Simulation summary

an unsupported 4-cation-layer (100) slab cleaved from ferroelectric o-ZrO2 (Pca21) (bare slab, in-plane cell relaxed, areas taken before relaxation, polar axis [001]) was studied in r²SCAN+rVV10 (remark: not checked against measurements), where its mean bond length of O bound to 2 cations (at the face with the lower vacuum level) equals 2.01 Å, its mean Bader charge of O bound to 2 cations (at the face with the lower vacuum level) equals -1.26 e, its mean bond length of O bound to 3 cations (at the face with the lower vacuum level) equals 2.11 Å, its mean Bader charge of O bound to 3 cations (at the face with the lower vacuum level) equals -1.34 e, its mean bond length of O bound to 4 cations (at the face with the lower vacuum level) equals 2.23 Å and its mean Bader charge of O bound to 4 cations (at the face with the lower vacuum level) equals -1.36 e.
Within r²SCAN+rVV10, a free-standing (210) slab of antipolar orthorhombic (Pbca) Hf0.5Zr0.5O2 with 7 cation layers (indexed with a = 10.0 Å, b = 5.2 Å, c = 5.1 Å, alternating Hf/Zr layers, no adsorbates) (remark: not checked against measurements) is found to have a mean bond length of O bound to 2 cations (at the face with the lower vacuum level) of 2.00 Å, a mean Bader charge of O bound to 2 cations (at the face with the lower vacuum level) of -1.25 e, a mean bond length of O bound to 3 cations (at the face with the lower vacuum level) of 2.11 Å and a mean Bader charge of O bound to 3 cations (at the face with the lower vacuum level) of -1.32 e.